osbornite (TiN) / DFT (PBEsol) / electrical resistivity at 300 K: 14.1 μΩ·cm [measured: resistivity = 21.7 μΩ cm (bulk)]
In4AlN5 (space group I-4m2) / DFT (PBEsol) (remark: without LO-TO splitting) / ω_max(Γ): 636 1/cm
AgCuTlInSe4 (space group I-4) / DFT (r2SCAN) / max. Γ phonon freq. (computed cell): 209.1 1/cm / excess enthalpy over a mechanical mixture of I-42m AgCuIn2Se4 and I-42m AgCuTl2Se4: 0.319 meV atom⁻¹
Ti2Ge3C5 (space group P3m1) / DFT (PBEsol) (remark: doubtful) / κph ∥ c at 300 K: 37.33 W/(m·K)